When tetragonal TaNiIr2 [P4/mmm, No. 123] is calculated with r²SCAN, the average Bader volume of Ta is 11.5 Å³, the average Bader volume of Ni is 10.7 Å³ and the average Bader volume of Ir is 17.0 Å³.
We ran r²SCAN on rhombohedral BaPbF6 [R-3, No. 148] and found that its average Bader volume of Ba is 23.2 Å³, its average Bader volume of Pb is 12.9 Å³ and its average Bader volume of F is 14.1 Å³.
When Rb2CoCrSe4 [Fddd] is calculated with r2SCAN+rVV10, the average Bader volume of Rb is 28.2 Å³, the average Bader volume of Co is 13.6 Å³, the average Bader volume of Cr is 11.6 Å³ and the average Bader volume of Se is 36.7 Å³.
We ran r²SCAN on LaCuGa2Al [I-4m2] and found that its average Bader volume of La is 22.5 Å³, its average Bader volume of Cu is 17.0 Å³, its average Bader volume of Ga is 22.6 Å³ and its average Bader volume of Al is 11.0 Å³.
We ran r2SCAN+rVV10 on Tl2CaNb2O7 [C2/m] and found that its average Bader volume of Tl is 26.0 Å³, its average Bader volume of Ca is 12.2 Å³, its average Bader volume of Nb is 8.8 Å³ and its average Bader volume of O is 13.4 Å³.
We ran r²SCAN on rhombohedral Li2CdZnP2 [R3m, No. 160] and found that its average Bader volume of Li is 3.5 Å³, its average Bader volume of Cd is 21.3 Å³, its average Bader volume of Zn is 16.0 Å³ and its average Bader volume of P is 29.4 Å³.
We ran r²SCAN on orthorhombic V6W5Mn [Immm, No. 71] and found that its average Bader volume of V is 10.3 Å³, its average Bader volume of W is 18.9 Å³ and its average Bader volume of Mn is 14.0 Å³.
When trigonal Mg2Ga2Se5 [P-3m1, No. 164] is calculated with r2SCAN+rVV10, the average Bader volume of Mg is 5.9 Å³, the average Bader volume of Ga is 14.8 Å³ and the average Bader volume of Se is 33.5 Å³.
When monoclinic V2Mo4Ga3C3 [C2/c, No. 15] is calculated with r²SCAN, the average Bader volume of V is 9.3 Å³, the average Bader volume of Mo is 13.9 Å³, the average Bader volume of Ga is 16.6 Å³ and the average Bader volume of C is 9.6 Å³.
We ran r²SCAN on CrPtGa [Cm] and found that its average Bader volume of Cr is 11.2 Å³, its average Bader volume of Pt is 20.0 Å³ and its average Bader volume of Ga is 12.5 Å³.
We ran r²SCAN on orthorhombic La5RhAu2N [Cmc21, No. 36] and found that its average Bader volume of La is 25.3 Å³, its average Bader volume of Rh is 30.4 Å³, its average Bader volume of Au is 38.6 Å³ and its average Bader volume of N is 16.9 Å³.
When CsNiNp2S4 [Cmcm] is calculated with r²SCAN, the average Bader volume of Cs is 33.4 Å³, the average Bader volume of Ni is 13.4 Å³, the average Bader volume of Np is 21.2 Å³ and the average Bader volume of S is 27.5 Å³.